| Compound | Case | Functional | Remark | ΔE_mix vs. isostructural 2D BiSbSeTe2 and 2D BiSbSTe2 [meV atom⁻¹] |
|---|---|---|---|---|
| Bi4Sb4SeS3Te8 | nanosheet | HSEsol | doubtful: it includes the strain energy of another functional's geometry | -0.091 |